Compound & Space group & Theory & Result \\
\hline
Ag2 Sb1 Y5 & I4/mcm & DFT (r2SCAN) & width of the photon-energy range with hyperbolic dispersion 0.00 eV; mean imaginary part of the interband dielectric function from 800 to 2500 nm 37 \\
Al1 O2 Pt1 & P6_3/mmc & DFT (r2SCAN) & formation enthalpy -2.2 eV per atom \\
Pb5 S6 Sn1 & C2/m & r2SCAN+rVV10 shifted to the HSE06 gap & calculated energy difference ΔE (absorption onset minus band gap) 0.10 eV; absorption threshold for vertical transitions at α = 10 μm⁻¹ 1.73 eV; direct absorption coefficient at 589 nm 21 per μm; ideal PCE at 0.5 μm absorber thickness (direct transitions only) 14.3 % \\
Cu6AuSn & P-6m2 & DFT (r2SCAN) & abs. cross section per particle volume (small sphere in water, 400–700 nm) 21 μm²/μm³; abs. cross section per particle volume (small sphere in water, 700–1350 nm) 2.1 μm²/μm³ \\
Al1 Cu1 Ge2 Sr1 & I-4m2 & DFT (r2SCAN) & Al–Ge nearest-neighbor distance 2.55 Å; Cu–Ge nearest-neighbor distance 2.55 Å; Sr–Ge nearest-neighbor distance 3.29 Å \\
Ni1 Sb2 Y1 & P4/nmm & DFT (r2SCAN) & Im ε_inter at ħω = 0.5 eV 96; Im ε_inter at ħω = 0.75 eV 51; Im ε_inter at ħω = 1 eV 30; Im ε_inter at ħω = 1.25 eV 23; Im ε_inter at ħω = 1.5 eV 13; Im ε_inter at ħω = 2 eV 9.3 \\
Ca2VF8 & C2/m & r2SCAN+U shifted to the HSE06 gap & refractive index for 589 nm light polarised parallel to the b-axis 1.51; principal index of refraction at λ = 589 nm with vibration direction 47° from c 1.54; refractive index at 589 nm for light polarized at 27° to a 1.61 \\
Ag1 Cu1 S1 & Cmcm & DFT (r2SCAN) & average Ag Bader charge 0.34 e; average Cu Bader charge 0.44 e; average S Bader charge -0.78 e \\